compound  symmetry  method  bulk modulus [GPa]
MgPd5Te2  I4/mmm, no. 139  DFT (PBEsol)  48
ZrMo4Ge3  I4/mcm, no. 140  r2SCAN meta-GGA  195
LiSiB  P63mc  r2SCAN meta-GGA  119
Nb6N7  R-3, no. 148  DFT (PBEsol)  287